Calculated properties

Cs-Tl-Pb compound Cs$_6$TlPb$_8$ [No. 148] | r2SCAN meta-GGA | lowest plasma frequency of any direction: 0.21 eV | highest plasma frequency of any direction: 3.59 eV | root-mean-square Fermi velocity: 8.86 10⁵ m/s | resistivity times mean free path: 103.3 10⁻¹⁶ Ω m² | resistivity times mean free path, along the best axis: 34.8 10⁻¹⁶ Ω m² | spin polarisation of the current, negative for the minority spin: 0.0 %
Y-Ni-Sn compound Y$_2$Ni$_2$Sn [No. 71] | r2SCAN meta-GGA | lowest plasma frequency of any direction: 2.91 eV | highest plasma frequency of any direction: 4.02 eV | root-mean-square Fermi velocity: 3.85 10⁵ m/s | resistivity times mean free path: 16.0 10⁻¹⁶ Ω m² | resistivity times mean free path, along the best axis: 13.8 10⁻¹⁶ Ω m² | resistivity times mean free path, along the worst axis: 22.2 10⁻¹⁶ Ω m²
sodium copper sulfide NaCu$_4$S$_3$ [No. 63] | DFT (PBE) | lowest plasma frequency of any direction: 1.13 eV | highest plasma frequency of any direction: 3.40 eV | root-mean-square Fermi velocity: 3.18 10⁵ m/s | resistivity times mean free path: 34.5 10⁻¹⁶ Ω m² | resistivity times mean free path, along the best axis: 14.7 10⁻¹⁶ Ω m² | resistivity times mean free path, along the worst axis: 120.1 10⁻¹⁶ Ω m²
Sr4Pt4GeP3 [P21] | r2SCAN meta-GGA | lowest plasma frequency of any direction: 1.16 eV | highest plasma frequency of any direction: 1.70 eV | root-mean-square Fermi velocity: 1.96 10⁵ m/s | resistivity times mean free path: 53.5 10⁻¹⁶ Ω m² | resistivity times mean free path, along the best axis: 38.2 10⁻¹⁶ Ω m² | resistivity times mean free path, along the worst axis: 73.1 10⁻¹⁶ Ω m²
potassium copper sulfide KCu$_2$S$_2$ [No. 139] | r2SCAN meta-GGA | lowest plasma frequency of any direction: 1.35 eV | highest plasma frequency of any direction: 2.99 eV | root-mean-square Fermi velocity: 2.84 10⁵ m/s | resistivity times mean free path: 21.9 10⁻¹⁶ Ω m² | resistivity times mean free path, along the best axis: 16.1 10⁻¹⁶ Ω m² | resistivity times mean free path, along the worst axis: 78.1 10⁻¹⁶ Ω m²
yttrium copper silicide YCuSi [No. 194] | r2SCAN meta-GGA | lowest plasma frequency of any direction: 2.11 eV | highest plasma frequency of any direction: 3.16 eV | root-mean-square Fermi velocity: 3.62 10⁵ m/s | resistivity times mean free path: 27.1 10⁻¹⁶ Ω m² | resistivity times mean free path, along the best axis: 24.6 10⁻¹⁶ Ω m² | resistivity times mean free path, along the worst axis: 34.0 10⁻¹⁶ Ω m²
yttrium cobalt germanide YCo$_3$Ge$_2$ [No. 191] | DFT (PBE) | lowest plasma frequency of any direction: 2.28 eV | highest plasma frequency of any direction: 5.83 eV | root-mean-square Fermi velocity: 4.30 10⁵ m/s | resistivity times mean free path: 15.5 10⁻¹⁶ Ω m² | resistivity times mean free path, along the best axis: 7.2 10⁻¹⁶ Ω m² | resistivity times mean free path, along the worst axis: 36.5 10⁻¹⁶ Ω m²
cesium rhodium lead sulfide CsRh$_3$PbS$_2$ [No. 166] | DFT (PBEsol) | lowest plasma frequency of any direction: 0.47 eV | highest plasma frequency of any direction: 2.11 eV | root-mean-square Fermi velocity: 2.08 10⁵ m/s | resistivity times mean free path: 36.1 10⁻¹⁶ Ω m² | resistivity times mean free path, along the best axis: 24.9 10⁻¹⁶ Ω m² | resistivity times mean free path, along the worst axis: 368.6 10⁻¹⁶ Ω m²
palladium thallium boride Pd$_6$Tl$_2$B [No. 225] | r2SCAN meta-GGA | lowest plasma frequency of any direction: 4.16 eV | highest plasma frequency of any direction: 4.16 eV | root-mean-square Fermi velocity: 5.14 10⁵ m/s | resistivity times mean free path: 15.8 10⁻¹⁶ Ω m² | resistivity times mean free path, along the best axis: 15.8 10⁻¹⁶ Ω m² | resistivity times mean free path, along the worst axis: 15.8 10⁻¹⁶ Ω m²
Sc-Ni-Al compound ScNiAl$_2$ [No. 63] | r2SCAN meta-GGA | lowest plasma frequency of any direction: 3.10 eV | highest plasma frequency of any direction: 4.83 eV | root-mean-square Fermi velocity: 4.92 10⁵ m/s | resistivity times mean free path: 16.1 10⁻¹⁶ Ω m² | resistivity times mean free path, along the best axis: 11.8 10⁻¹⁶ Ω m² | resistivity times mean free path, along the worst axis: 24.9 10⁻¹⁶ Ω m²
yttrium aluminum silicide Y$_2$AlSi$_2$ [No. 71] | r2SCAN meta-GGA | lowest plasma frequency of any direction: 3.11 eV | highest plasma frequency of any direction: 5.10 eV | root-mean-square Fermi velocity: 5.20 10⁵ m/s | resistivity times mean free path: 17.7 10⁻¹⁶ Ω m² | resistivity times mean free path, along the best axis: 11.8 10⁻¹⁶ Ω m² | resistivity times mean free path, along the worst axis: 26.1 10⁻¹⁶ Ω m²
Zr4ReGa3 [I4/mcm] | DFT (PBE) | lowest plasma frequency of any direction: 2.20 eV | highest plasma frequency of any direction: 2.56 eV | root-mean-square Fermi velocity: 2.00 10⁵ m/s | resistivity times mean free path: 19.6 10⁻¹⁶ Ω m² | resistivity times mean free path, along the best axis: 17.2 10⁻¹⁶ Ω m² | resistivity times mean free path, along the worst axis: 21.0 10⁻¹⁶ Ω m²
Na-Ca-Hg compound Na$_2$CaHg [No. 99] | r2SCAN+rVV10 | lowest plasma frequency of any direction: 4.22 eV | highest plasma frequency of any direction: 4.54 eV | root-mean-square Fermi velocity: 6.63 10⁵ m/s | resistivity times mean free path: 19.0 10⁻¹⁶ Ω m² | resistivity times mean free path, along the best axis: 19.0 10⁻¹⁶ Ω m² | resistivity times mean free path, along the worst axis: 19.0 10⁻¹⁶ Ω m²
CaGeN [No. 129] | r2SCAN+rVV10 | lowest plasma frequency of any direction: 1.76 eV | highest plasma frequency of any direction: 6.73 eV | root-mean-square Fermi velocity: 10.59 10⁵ m/s | resistivity times mean free path: 18.1 10⁻¹⁶ Ω m² | resistivity times mean free path, along the best axis: 12.8 10⁻¹⁶ Ω m² | resistivity times mean free path, along the worst axis: 116.6 10⁻¹⁶ Ω m²
LiMo6S8 [R-3] | r2SCAN meta-GGA | lowest plasma frequency of any direction: 1.69 eV | highest plasma frequency of any direction: 2.01 eV | root-mean-square Fermi velocity: 2.15 10⁵ m/s | resistivity times mean free path: 33.7 10⁻¹⁶ Ω m² | resistivity times mean free path, along the best axis: 28.0 10⁻¹⁶ Ω m² | resistivity times mean free path, along the worst axis: 37.5 10⁻¹⁶ Ω m²
Ta$_4$BC$_3$ [No. 63] | DFT (PBEsol) | lowest plasma frequency of any direction: 2.34 eV | highest plasma frequency of any direction: 5.89 eV | root-mean-square Fermi velocity: 6.02 10⁵ m/s | resistivity times mean free path: 13.4 10⁻¹⁶ Ω m² | resistivity times mean free path, along the best axis: 9.4 10⁻¹⁶ Ω m² | resistivity times mean free path, along the worst axis: 47.1 10⁻¹⁶ Ω m²
Th-Pd-Au compound Th$_6$Pd$_5$Au$_3$ [No. 146] | DFT (PBE) | lowest plasma frequency of any direction: 1.78 eV | highest plasma frequency of any direction: 2.12 eV | root-mean-square Fermi velocity: 1.93 10⁵ m/s | resistivity times mean free path: 28.5 10⁻¹⁶ Ω m² | resistivity times mean free path, along the best axis: 24.1 10⁻¹⁶ Ω m² | resistivity times mean free path, along the worst axis: 31.4 10⁻¹⁶ Ω m²
CaYSi2 [Amm2] | r2SCAN meta-GGA | lowest plasma frequency of any direction: 1.45 eV | highest plasma frequency of any direction: 4.78 eV | root-mean-square Fermi velocity: 3.98 10⁵ m/s | resistivity times mean free path: 20.3 10⁻¹⁶ Ω m² | resistivity times mean free path, along the best axis: 9.7 10⁻¹⁶ Ω m² | resistivity times mean free path, along the worst axis: 80.7 10⁻¹⁶ Ω m²
Zr-Ga compound Zr$_3$Ga [No. 82] | DFT (PBE) | lowest plasma frequency of any direction: 1.09 eV | highest plasma frequency of any direction: 1.19 eV | root-mean-square Fermi velocity: 1.05 10⁵ m/s | resistivity times mean free path: 44.5 10⁻¹⁶ Ω m² | resistivity times mean free path, along the best axis: 40.9 10⁻¹⁶ Ω m² | resistivity times mean free path, along the worst axis: 46.5 10⁻¹⁶ Ω m²
TaSiAs [No. 129] | r2SCAN+rVV10 | lowest plasma frequency of any direction: 2.60 eV | highest plasma frequency of any direction: 3.07 eV | root-mean-square Fermi velocity: 4.46 10⁵ m/s | resistivity times mean free path: 30.9 10⁻¹⁶ Ω m² | resistivity times mean free path, along the best axis: 28.0 10⁻¹⁶ Ω m² | resistivity times mean free path, along the worst axis: 32.7 10⁻¹⁶ Ω m²
PaWBeB [P212121] | DFT (PBEsol) | lowest plasma frequency of any direction: 1.81 eV | highest plasma frequency of any direction: 1.93 eV | root-mean-square Fermi velocity: 1.57 10⁵ m/s | resistivity times mean free path: 24.4 10⁻¹⁶ Ω m² | resistivity times mean free path, along the best axis: 23.7 10⁻¹⁶ Ω m² | resistivity times mean free path, along the worst axis: 25.6 10⁻¹⁶ Ω m²
Ca-Au-Zn compound CaAu$_2$Zn$_3$ [No. 191] | r2SCAN meta-GGA | lowest plasma frequency of any direction: 5.68 eV | highest plasma frequency of any direction: 7.76 eV | root-mean-square Fermi velocity: 8.99 10⁵ m/s | resistivity times mean free path: 12.0 10⁻¹⁶ Ω m² | resistivity times mean free path, along the best axis: 8.9 10⁻¹⁶ Ω m² | resistivity times mean free path, along the worst axis: 14.5 10⁻¹⁶ Ω m²
Ac-Cu-Bi compound AcCuBi$_2$ [No. 129] | DFT (PBEsol) | lowest plasma frequency of any direction: 2.15 eV | highest plasma frequency of any direction: 5.89 eV | root-mean-square Fermi velocity: 9.64 10⁵ m/s | resistivity times mean free path: 21.2 10⁻¹⁶ Ω m² | resistivity times mean free path, along the best axis: 15.7 10⁻¹⁶ Ω m² | resistivity times mean free path, along the worst axis: 70.5 10⁻¹⁶ Ω m²
Hf$_2$GeSiTe$_2$ [No. 115] | r2SCAN+rVV10 | lowest plasma frequency of any direction: 1.24 eV | highest plasma frequency of any direction: 4.31 eV | root-mean-square Fermi velocity: 7.60 10⁵ m/s | resistivity times mean free path: 30.7 10⁻¹⁶ Ω m² | resistivity times mean free path, along the best axis: 21.9 10⁻¹⁶ Ω m² | resistivity times mean free path, along the worst axis: 158.1 10⁻¹⁶ Ω m²
RbHfSe2 [R-3m] | r2SCAN+rVV10 | lowest plasma frequency of any direction: 1.18 eV | highest plasma frequency of any direction: 4.48 eV | root-mean-square Fermi velocity: 5.91 10⁵ m/s | resistivity times mean free path: 21.7 10⁻¹⁶ Ω m² | resistivity times mean free path, along the best axis: 15.0 10⁻¹⁶ Ω m² | resistivity times mean free path, along the worst axis: 195.1 10⁻¹⁶ Ω m²
lanthanum palladium hydride LaPdH$_4$ [No. 63] | DFT (PBEsol) | lowest plasma frequency of any direction: 2.58 eV | highest plasma frequency of any direction: 4.42 eV | root-mean-square Fermi velocity: 5.97 10⁵ m/s | resistivity times mean free path: 22.9 10⁻¹⁶ Ω m² | resistivity times mean free path, along the best axis: 16.7 10⁻¹⁶ Ω m² | resistivity times mean free path, along the worst axis: 40.0 10⁻¹⁶ Ω m²
lithium ruthenium arsenide LiRuAs [No. 129] | r2SCAN+rVV10 | lowest plasma frequency of any direction: 1.08 eV | highest plasma frequency of any direction: 3.83 eV | root-mean-square Fermi velocity: 4.47 10⁵ m/s | resistivity times mean free path: 22.7 10⁻¹⁶ Ω m² | resistivity times mean free path, along the best axis: 15.7 10⁻¹⁶ Ω m² | resistivity times mean free path, along the worst axis: 212.6 10⁻¹⁶ Ω m²
B2 ScIr | r2SCAN meta-GGA | lowest plasma frequency of any direction: 3.65 eV | highest plasma frequency of any direction: 3.65 eV | root-mean-square Fermi velocity: 6.91 10⁵ m/s | resistivity times mean free path: 29.0 10⁻¹⁶ Ω m² | resistivity times mean free path, along the best axis: 29.0 10⁻¹⁶ Ω m² | resistivity times mean free path, along the worst axis: 29.0 10⁻¹⁶ Ω m²
calcium nickel silicide CaNi$_2$Si$_2$ [No. 139] | r2SCAN meta-GGA | lowest plasma frequency of any direction: 5.42 eV | highest plasma frequency of any direction: 5.48 eV | root-mean-square Fermi velocity: 5.67 10⁵ m/s | resistivity times mean free path: 9.6 10⁻¹⁶ Ω m² | resistivity times mean free path, along the best axis: 8.9 10⁻¹⁶ Ω m² | resistivity times mean free path, along the worst axis: 11.4 10⁻¹⁶ Ω m²